First-principles data

Calculations on the band of the O-H stretch of hydrogen-bonded OH bonded to three Al (the higher in wavenumber of 2 such; one mode per cell) at the reacting site after the step O-H* + HfCl4 → O-HfCl3* + HCl on OH-terminated α-Al2O3(1-102) with 4.1 terminal OH nm⁻² and 4.1 bridging OH nm⁻² (1.2 nm² per periodic cell) with r²SCAN+rVV10 (remark: such values missed their lab check in r2SCAN+rVV10; the product may have lower forms; rough for a hydrogen-bonded group) yield a fundamental frequency in the Morse oscillator model of 2407 cm⁻¹.

Calculations on rutile TiO2 with 2 Ti replaced by Al and 1 oxygen vacancy in a supercell of 8 formula units (lowest-energy config. found, (110) film strained to match SnO2, s.g. P1, ideal rutile axes a ≤ b) with r²SCAN+rVV10 (remark: not checked against measurements; the film keeps a shear from its dopants' order) yield a unit-cell dimension a of 4.486 Å, a unit-cell dimension b of 4.583 Å and a c-axis length of 3.201 Å.

With TASK, we obtain for interstitial O near the interface of SiO2 on the polar faces of 4H-SiC (model 3) (0.1 Å into the 4H-SiC from interface 1, the Si face, (0001), of 4H-SiC against SiO2, bonded to 1 C + 1 Si at charge 0) (remark: one site in one model; shallow levels aren't counted) a q (stable for all E_F in the 4H-SiC gap) of 0.00 e.

With HSE06-D3(BJ)//r²SCAN+rVV10 with a ωB97M-V cluster correction, we obtain for the etch step (*N)SiCl3 + HCl(g) → *NH + SiCl4(g) (HCl breaking the last Si-N back bond; once the site has reacted with 2 HCl) on (0001) face of beta-Si3N4 bearing 6.0 chlorine atoms and 6.0 NH groups per square nanometer (A_cell = 1.50 nm²) (remark: not checked against measurements; includes the strain of a crowded layer) a pre-reaction adsorption energy (negative = favorable) of -0.17 eV, a reaction energy from separated reactants to separated products of -0.89 eV, a reaction energy before product desorption (relative to isolated reactants) of -1.41 eV and an energy required to desorb the volatile reaction product of 0.51 eV.

Calculations on the band of the O-H stretch of hydrogen-bonded OH bonded to two Zn (one mode per cell) at the reacting site after the step O-SiH2(NEt2)* + H2O → O-SiH2(OH)* + HNEt2 (earlier: SiH2(NEt2)2 binds at O-H and loses NEt2 as HNEt2) on amorphous InGaZnO4 surface model (OH coverage = 6.9 nm⁻²) (1.2 nm² per periodic cell) with r²SCAN+rVV10 (remark: not checked against measurements; one small patch, and a learned potential made the glass; the product may have lower forms) yield an out-of-plane IR intensity per cell of 44 km/mol.

Calculations on an N dangling bond (backed by two Si and one Ga) near the interface of Si3N4 on the polar faces of Al0.25Ga0.75N (1.4 Å into the amorphous Si3N4 from interface 1, the metal face, (0001), of Al0.25Ga0.75N against Si3N4, total charge 0, reaction: N-H → bare N + H on a nearby anion) with DFT (r2SCAN) (remark: one path at one site in one model; not checked against measurements) yield a ΔE = E_final − E_initial of 0.99 eV.

Calculations on the etch step (*C)3Si• + CH3F(g) → (*C)3SiF + CH3(g) (the dangling bond taking F from CH3F) on (0001)-oriented 4H-SiC in which every outermost silicon atom carries one hydrogen atom (A_cell = 0.98 nm²) with transition-state theory on HSE06-D3(BJ)//r²SCAN+rVV10 (remark: this method missed its lab check on barriers; a barrierless path may exist; on the hexagonally stacked one of this polytype's two terraces; semilocal DFT tends to lower or remove radicals' barriers) yield a log10 of the rate of passage through the TS in s⁻¹ per free site from the gas-phase reactant at 1 Torr and 25 °C of -6.6, a log10 of the rate of passage through the TS in s⁻¹ per free site from the gas-phase reactant at 1 Torr and 250 °C of -2.1, a log10 of the rate of passage through the TS in s⁻¹ per free site from the gas-phase reactant at 1 Torr and 600 °C of 0.5 and a log₁₀[k(25 °C)/s⁻¹] for reaction from the adsorbed complex of 0.5.

With r²SCAN + Kubo-Greenwood on PBEsol geometries, we obtain for amorphous Ni3Al (melt-quenched, begun with parallel moments, atoms at rest) (remark: the same calculation in PBEsol missed its lab check on glasses; this functional tends to overestimate metals' moments; a learned potential made the glass) a spin-channel residual resistivity, parallel to the starting moments of 110 μΩ cm and a ρ_0 of the antiparallel-spin channel alone, relative to the starting moments of 220 μΩ cm.